Calculated properties

We ran r²SCAN on VNi5Cu2 (space group I4/mmm) and found that its atomic volume is 10.9 Å³/atom.

We ran PET-OMat-S (machine-learned potential) on ZrFeZn5 (space group P4/mmm) and found that its E_f is -0.07 eV/atom.

When Rb2PbCl4 (space group C2/m) is calculated with BEEF-vdW, the E_f is -1.80 eV/atom.

We ran HSE06 on Nb2Co3Cu (space group R-3m) (-2% biaxial strain in the (10-10) plane) and found that its atomic volume is 12.3 Å³/atom.